First-principles data

Formula  System  Theory  Remark  Result
COOH on F/Mo(110) at an F precoverage of 10.7 atoms/nm²  periodic surface cell of 1.12 square nanometres  rev-vdW-DF2  the layer rearranges into a higher form than its reference, and a lower one may exist; the layer has a lower arrangement that the search missed  shortest interfacial O–Mo bond, adsorbate O to surface Mo 2.15 Å; shortest interfacial C–Mo bond, adsorbate C to surface Mo 2.18 Å; largest O-C bond length inside the adsorbate 1.38 Å; internal O-H bond length of the adsorbate 0.98 Å
Hf(OtBu)4 adsorbed on bare β-Mo2N(001)  undissociated, 0.69 molecules/nm²  rev-vdW-DF2  the surface is metastable, as it has a lower form  closest bonding distance of adsorbate O to surface Mo 2.20 Å